Within ωB97M-V/SMD//B3LYP-D4, the aqueous cleavage of the Si-O bond of Si(OSi(OH)3)2(OH)-OSi(OH)3 (a cluster model of SiO2) by acid hydrolysis with H3O⁺ (3 additional explicit H₂O, etchant at 1 mol L⁻¹, associative reaction path) (remark: this method missed its lab check; probably too high, as the hydronium must stay beside the bond) is found to have an electronic energy of the reactant complex relative to the isolated reactants of -51.4 kJ mol⁻¹, an electronic energy of the Si–O bond-forming first transition state with respect to the separated reactants of 4.0 kJ mol⁻¹, an electronic energy of the first intermediate (adduct) relative to the separated reactants of -2.9 kJ mol⁻¹, an electronic energy change from the isolated reactants to transition state 2 (hydrogen transfer) of 11.6 kJ mol⁻¹, an electronic energy of the addition intermediate Int2 relative to the separated-reactant asymptote of 4.8 kJ mol⁻¹ and an electronic energy at the third saddle point (breaking Si···O bond, transfer of H) with the separated reactants taken as zero of 13.1 kJ mol⁻¹.
Within r2SCAN ΔSCF on r2SCAN+rVV10 geometries, a C atom (in C3H10NOSi; bonded to 3 H and Si) of the adsorbed product of the step O-SiMe2(NMe2)* + H2O → O-SiMe(NMe2)(OH)* + CH4 (earlier: SiMe2(NMe2)2 binds at O-H and loses NMe2 as HNMe2) on α-cristobalite SiO2(101) surface with 4.9 single silanol groups per nm² (coverage = 0.61/nm2) (remark: its lab check passed, but had no case like this; the product may have lower forms) is found to have a BE(C 1s) relative to E_vac of the surface prior to adsorption (single-line experimental calibration) of 290.13 eV.
Within HSE06-D3(BJ)//r2SCAN+rVV10, the reaction C6H9* + H* → BuCCH at a full inhibitor layer of 1-hexyne (bound by BuCCH + OH* → C6H9* + H2O; 5.0 per nm²) on amorphous HfO2 film surface with an areal OH density of 6.7/nm² (slab cell with a surface area of 1.19 nm²) (remark: r2SCAN+rVV10 missed its lab check on layers' densities and losses; one patch of a glass that a learned potential made; the reference surface relaxed to a lower form) is found to have an energy barrier of 0.80 eV, an energy of reaction to the adsorbed products of 0.05 eV, an energy change of reaction, with the gaseous product released from the surface of 0.62 eV and a by-product desorption energy of 0.57 eV.
The reaction Ge2H6(g) → GeH3* + GeH3* (dissociative adsorption; GeH3 goes to the Si atom and GeH3 to the C atom) at the two atoms of one dimer (bare Si and bare C) on H-terminated Si(001)-(2×1) except at the reaction site (lateral cell area of 2.36 nm²) was studied in r2SCAN+rVV10, where its ZPE shift of the forward reaction barrier, from the adsorbed state equals -0.05 eV, its ΔZPE of the transition state relative to the separated reactants equals -0.05 eV and its change in zero-point energy on adsorption, before reaction equals 0.00 eV.
Within r2SCAN + defect scattering theory, Mo on Al's site in Al [Fm-3m] is found to have a specific residual resistivity (dilute limit) of 8.04 μΩ cm per at.%.
the O–Ir pair (neutral atoms, isolated) (most stable electronic state found, E = 0 for the dissociated atoms) was studied in scalar-relativistic PBE0 (remark: not checked against measurements; lacks spin-orbit coupling, which matters here), where its interatomic potential at 0.8 Å equals 150.2 eV, its interatomic potential at 0.9 Å equals 84.15 eV, its interatomic potential at 1 Å equals 46.38 eV, its interatomic potential at 1.1 Å equals 23.97 eV, its interatomic potential at 1.2 Å equals 10.53 eV and its interatomic potential at 1.3 Å equals 2.675 eV.
the reaction CHCHCHCHCHO* + O* → CHCHCCHCHO* + OH* on Ru(0001) was studied in r2SCAN+rVV10//rev-vdW-DF2 (remark: not checked against measurements), where its ΔrE for separately adsorbed species equals 0.43 eV.
Within HSE06-D3(BJ)//r2SCAN+rVV10 with a ωB97M-V cluster correction, the etch step (*Si)SiI3 + I(g) → *Si• + SiI4(g) (I• breaking the last Si-Si back bond) on mono-H-terminated Si(111), one H per top-layer Si (A = 1.15 nm² per surface cell) (remark: not checked against measurements; its electronic state is in doubt; without the halogen atom's spin-orbit coupling) is found to have a reaction energy with products still adsorbed, relative to the separated reactants of -0.52 eV.
An arsenic–gallium divacancy in CuAu-I ordered In0.5Ga0.5As (atomically ordered alloy, global-minimum geometry for each charge state q) was studied in r2SCAN (remark: not checked against measurements), where its charge-state transition level (0/-2) referenced to the VBM equals 0.16 eV, its pressure dependence of the (0/-2) level above EV, d(ET − EV)/dP equals -94 meV/GPa and its d[EC − ε(0/-2)]/dP equals 190 meV/GPa.
the bond-cleaving attack of HF, accompanied by H3PO4, on the Si–N bond of the Si3N4 cluster model SiF3-N(SiH3)2 in water (microsolvated by 3 additional H2O, c(preassociated etchant) = 1 mol/L, associative path) was studied in LC-ωPBE-D3(BJ)/SMD//B3LYP-D4 (remark: this method missed its lab check; the change with temperature is unreliable; ωB97M-V's Si-N barriers are far below those from measured etch rates), where its log10 of the per-bond transition state theory rate in s⁻¹ at 80 °C with 1 M preformed etchant complex equals 5.4 and its log10 of the per-bond transition state theory rate in s⁻¹ at 160 °C with 1 M preformed etchant complex equals 5.6.
Within PBEsol ΔSCF on r2SCAN+rVV10 geometries, a surface Al atom (bonded to 3 O, and to Cl of the adsorbate; 0.7 Å above the adsorbate-free surface's top heavy atom; one of 2 alike) beside reacted BCl3 (split into BCl2 (on Al and O) and Cl (on Al)) on clean α-Al2O3(0001) slab (coverage = 0.73/nm2) (remark: its lab check passed, but had no case like this; its calibration, in a metal, may not carry over; other products may be lower) is found to have a BE(Al 2p3/2) relative to E_vac of the surface prior to adsorption (single-line experimental calibration) of 78.52 eV.
K on Mg's site in MgO [Fm-3m] (charge -1, no free-carrier scattering, 1e20 defects/cm³) was studied in PBEsol (partly with r2SCAN force constants) + T-matrix and Boltzmann transport (remark: the same calculation in r2SCAN missed its lab check on dopants that give free carriers), where its phonon thermal conductivity at 300 K with the defect's mass mismatch but unchanged force constants equals 50.9 W/m·K.